Computed values

Crystal; Space group; Theory; Calculated E_g [eV]
Ca9Ge; I4/mmm; r²SCAN; 0.00